{"compound": "Cs4Au3Cl", "space_group": "Im-3m", "method": "DFT-PBE", "ΔH_f [eV atom⁻¹]": -0.72}